| Crystal | System | Method | Remark | Transition level above valence band of amorphous HfO2 (+3/+2) [eV] |
|---|---|---|---|---|
| near-interfacial V_O defect with one H atom added, a-HfO$_2$ on a-Al$_2$O$_3$ | in the amorphous Al$_2$O$_3$, 0.1 Å away from interface 1 | HISS | one site in one model; a metastable level in HSE06; the glass itself may hold the carrier; the passivant doesn't stay bonded at the defect; its depth differs with its charge; the same calculation in HSE06 missed its lab check | 5.55 |